We ran PBEsol on SnCs₂GeCl₂Br₄ (Cm) (2/2 superlattice) (remark: doubtful: differences from other cells or methods may come from unequal k-meshes, smearings or other settings) and found that its me* is 0.20 m_e. When AlIrBe₄ (F4̄3m) is calculated with LMBJ, the me* is 0.21 m_e. We ran r2SCAN on ZnMgSbN₃ (Cm) (1/1 superlattice) and found that its me* is 0.15 m_e. When AlNaTe₂ (P3̄m1) is calculated with LDA, the me* is 0.32 m_e. When MgCdS2 (I-42d) is calculated with PBEsol+D3, the me* is 0.20 m_e. When GaAlTe₃ (Imm2) (1/1 superlattice) is calculated with SOGGA, the me* is 0.29 m_e. We ran r2SCAN on GaKS₂ (C2) and found that its me* is 0.37 m_e. When CuBa₂LiO₄ (P4/mmm) is calculated with r2SCAN (remark: doubtful), the me* is 1.43 m_e. When Si₂Ge₂N₄SO (Cm) (2/2 superlattice) is calculated with r2SCAN, the me* is 0.41 m_e. When Ba₂KCsSb₂ (P6̄m2) (2/2 superlattice) is calculated with r2SCAN, the me* is 0.32 m_e. When Al₂AuAgS₄ (P3m1) (1/1 superlattice) is calculated with HSE06, the me* is 0.36 m_e. When PdLuLiSi (F4̄3m) is calculated with HSE06, the me* is 0.35 m_e. We ran HSE06 on GaAlAgS₃Br (Cm) (1/1 superlattice) and found that its me* is 0.25 m_e. We ran HSE06 on Mg₄Ca₂Se₃S₃ (P2/c) (2/2 superlattice) (remark: doubtful) and found that its me* is 0.42 m_e. We ran AM05 on BiLiSrTe₃ (P2₁/m) and found that its me* is 0.20 m_e. When RbCsH₂Te₂ (P2₁/m) (2/2 superlattice) is calculated with r²SCAN+D3(BJ)-ATM (remark: doubtful), the me* is 0.71 m_e.